Calculations on the second transition state in the aqueous cleavage of the Si-F bond of Si(OSiH3)3-F (a cluster model of fluorinated SiO2) by NH3 (3 further explicit waters, etchant at 1 mol/L, associative path; at this point: Si-F breaks) with ωB97M-V/SMD//B3LYP-D4 yield a WBI of the Si–F bond to the leaving group of 0.15, a central Si atomic charge (IAO) of 1.91 e and an IAO-derived partial atomic charge on the F being displaced of -0.67 e.

With r²SCAN+rVV10//rev-vdW-DF2, we obtain for *ZnI<sub>2</sub> → *ZnI + *I over Mo(110) (remark: the same calculation in rev-vdW-DF2 missed its lab check; the barrier may be far too high, as the path may not begin at the reactant's lowest pose; the path may not begin at the reactant's pose; no saddle, as the path falls straight to the products) a highest energy on the proposed pathway, relative to the vapour-phase reactant of -3.28 eV.

With harmonic transition-state theory on optB88-vdW//rev-vdW-DF2, we obtain for the reaction SiH3N(CH3)2* → SiH2N(CH3)2* + H* on Si-terminated hexagonal MoSi2(10-11) (remark: the same calculation in rev-vdW-DF2 missed its lab check on barriers; the surface itself rearranges) a common logarithm of the rate constant of the back reaction in s⁻¹ per site, at 300 °C and unit coverages of -2.3.

With RPBE//rev-vdW-DF2, we obtain for NH* → H* + N* on Al-terminated γ-TiAl(110) (remark: not checked against measurements) a surface reaction energy ΔE, each adsorbate in its own cell of -0.61 eV.